| crystal | functional | remark | computed forbidden gap width of the dielectric [eV] |
|---|---|---|---|
| interface between a-Be0.7Mg0.3O0.73N0.18 and InAs | dielectric-dependent PBE0 | a learned potential made the glass; this method failed its lab check | 5.828 |